Simulation summary

AM05 predicts that ordered W0.5Mo0.5N in P-3m1 has a mean atomic volume of 9.8 Å3/atom.
PBE+D3(BJ) gives CdSn2ZnO4 in P4mm (on the lattice of MgSn2ZnO4) a harmonic average of the effective mass of holes over crystal directions of 0.549 m₀.
In the lab, InSe (phase not stated) shows a formation enthalpy of -28 kcal/mol (298 K). MACE-MPA-0 (machine-learned potential) predicts that InSe in Pnnm (started as Pnnm) (remark: doubtful: it relaxed to a cell whose proportions differ from the given one's by over 8%) has an E_f of -0.48 eV per atom.
DFT-r2SCAN gives In2GaP2Sb in P3m1 (remark: doubtful: it includes the strain energy of another functional's geometry) an E_f of -0.25 eV per atom.